Simulation summary

We ran WC on Mo3WS8 (P-6m2, #187) (under uniaxial strain of -1.5% in the [11-20] direction) and found that its computed band gap Eg is 0.72 eV.